Formula, Case, Theory, Remark, Shortest distance from Fe to its first shell of neighbours [Å]
D019 Fe3Sn, strained +3.6% in shear between [11-20] and [0001], r2SCAN, doubtful: two programs disagree under PBEsol, 2.473